Computed values

Calculations on VSiC2 (space group P63mc) with DFT (PBEsol) yield a density of states N(E) averaged over approximately EF ± 0.2 eV of 0.498 states/eV per atom.